Simulation summary

Task: estimate the r2SCAN result for VCa2O3 [P-3m1] (remark: not the ground state).
Answer: largest spin moment on one atom 2.388 μB

Q: What does r2SCAN give for monoclinic CoGe [C2/m]?
A: The density of states within about 0.4 eV of the Fermi level is 0.603 states/eV per atom.

Q: What does r2SCAN give for Pt5IrWMo [Amm2] (m/n superlattice, m = 1, n = 1)?
A: The formation energy is -0.23 eV/atom.

Task: estimate the r2SCAN result for InCuV [P4/nmm].
Answer: formation energy 0.02 eV/atom